Calculated properties

Q: What does DFT-r2SCAN give for neutral Au_Al (site 2 of 3) in Sr2MgAu3Al4 intermetallic [P-4m2, no. 115] (30-atom cell, from the pure elements)?
A: The energy of formation is 0.55 eV.

Q: What does DFT-r2SCAN give for neutral Ag_Cu (site 1 of 3) in CaAg2Cu9 intermetallic [C2/m, no. 12] (36-atom cell, from the pure elements)?
A: The energy of formation is 0.42 eV.

Q: What does DFT-HSE06 give for neutral V_Pt (9-fold site) in calcium platinum phosphide CaPt3P [C2/m, no. 12] (30-atom cell, from the pure elements) (remark: doubtful: it includes the strain energy of another functional's geometry)?
A: The energy of formation is 0.97 eV.

Q: What does DFT-HSE06 give for neutral Sc_In in yttrium scandium indium nitride YSc3In2N6 [P-3m1, no. 164] (36-atom cell, from the pure elements) (remark: doubtful: it includes the strain energy of another functional's geometry)?
A: The energy of formation is -4.60 eV.

Q: What does PET-MAD-S 1.6 (machine-learned potential) give for neutral Sn_i in cadmium tin oxide Cd6SnO8 [Fm-3m, no. 225] (30-atom cell, from the pure elements)?
A: The energy of formation is 0.89 eV.

Task: estimate the MACE-MPA-0 (machine-learned potential) result for neutral Zn_Au (site 5 of 5) in Au12AgZn3 intermetallic [P4/mmm, no. 123] (32-atom cell, from the pure elements).
Answer: energy of formation -0.24 eV

Task: estimate the DFT-PBEsol result for neutral V_Ge in platinum palladium germanide Pt4Pd5Ge4 [P-1, no. 2] (26-atom cell, from the pure elements).
Answer: energy of formation 2.13 eV

Q: What does DFT-PBEsol give for a neutral In vacancy in Sc3Ir2In3 [P-62m] (24-atom cell, from the pure elements)?
A: The energy of formation is 1.94 eV.

Task: estimate the MACE-MPA-0+D3(BJ) (machine-learned potential) result for neutral Zr_Hf (site 1 of 3) in Hf3Zr2SSe9 [P3m1, no. 156] (45-atom cell, from the pure elements).
Answer: energy of formation 0.12 eV

Q: What does DFT-HSE06 give for neutral V_Hf (site 1 of 3) in hafnium tungsten oxide Hf3WO8 [P2, no. 3] (24-atom cell, from the pure elements) (remark: doubtful: it includes the strain energy of another functional's geometry)?
A: The energy of formation is 3.28 eV.

Q: What does DFT-HSE06 give for a neutral Cd vacancy (site 4 of 4) in Cd4HgZnTe6 [Cm] (36-atom cell, from the pure elements) (remark: doubtful: it includes the strain energy of another functional's geometry)?
A: The energy of formation is 3.33 eV.

Q: What does r2SCAN+SOC give for neutral V_Mo (next to 2 Mo and 6 Ta) in Ta3Mo5 intermetallic [P4/mmm, no. 123] (32-atom cell, Ta-rich)?
A: The energy of formation is 3.46 eV.

Q: What does DFT-HSE06 give for neutral Cu_Sb (4-fold site) in lanthanum copper palladium antimonide LaCuPdSb2 [P4/nmm, no. 129] (40-atom cell, from the pure elements) (remark: doubtful: it includes the strain energy of another functional's geometry)?
A: The energy of formation is 0.38 eV.

Q: What does r2SCAN+rVV10 give for a neutral Cd vacancy in cubic CsCdCl3 [Pm-3m] (40-atom cell, from the pure elements)?
A: The energy of formation is 5.63 eV.

Q: What does DFT-r2SCAN give for neutral V_In in indium lead manganese chloride In2PbMnCl6 [R-3, no. 148] (30-atom cell, from the pure elements)?
A: The energy of formation is 1.75 eV.

Q: What does r2SCAN+SOC give for neutral V_In (next to 3 As and 1 Sb) in InAlAsSb [Cm, no. 8] (32-atom cell, from the pure elements) (remark: doubtful: it includes the strain energy of another functional's geometry)?
A: The energy of formation is 3.32 eV.

Task: estimate the SevenNet-l3i5 (machine-learned potential) result for neutral V_Fe in FePt6Cu intermetallic [Fm-3m, no. 225] (32-atom cell, from the pure elements) (remark: not the ground state).
Answer: energy of formation 1.61 eV

Task: estimate the DFT-PBEsol result for neutral Ge_i in Ba2GeO2Te2 [P2_1/m, no. 11] (28-atom cell, from the pure elements).
Answer: energy of formation 2.26 eV

Task: estimate the rVV10 result for neutral V_I in lanthanum lead iodide La2PbI2 [P-3m1, no. 164] (35-atom cell, from the pure elements) (remark: doubtful).
Answer: energy of formation 3.57 eV

Q: What does PET-MAD-S 1.6 (machine-learned potential) give for neutral Ti_Nb (next to 8 Nb) in TiNb3 intermetallic [Fm-3m, no. 225] (32-atom cell, Ti-rich)?
A: The energy of formation is 0.34 eV.

Task: estimate the DFT-r2SCAN result for neutral Se_S (site 3 of 3) in TaMoS3Se [P-3m1, no. 164] (36-atom cell, from the pure elements) (remark: doubtful: it includes the strain energy of another functional's geometry).
Answer: energy of formation 0.57 eV

Q: What does MACE-MPA-0 (machine-learned potential) give for neutral Pt_Y in Y2RhPt5 intermetallic [Pbam, no. 55] (32-atom cell, from the pure elements)?
A: The energy of formation is 4.20 eV.

Q: What does PET-OMat-S+D3(BJ) (machine-learned potential) give for neutral V_Ga in scandium gallium nitride Sc5Ga2N7 [C2/m, no. 12] (42-atom cell, from the pure elements)?
A: The energy of formation is 5.00 eV.

Task: estimate the DFT (LDA) result for a neutral H interstitial in La6SiP2Se3 [C2/m] (36-atom cell, from the pure elements) (remark: doubtful: it includes the strain energy of another functional's geometry).
Answer: energy of formation -0.38 eV